[r²SCAN] AlMg₂ in Cmcm: real part of the dielectric constant at a wavelength of 633 nm = -34, optical dielectric constant (imaginary part, 633 nm) = 17
[r²SCAN] Zn₃CaBa in Cmcm: absolute value of the nuclear quadrupole coupling constant of calcium = 0.551 MHz, frequency of the uppermost Ca NQR line = 0.113 MHz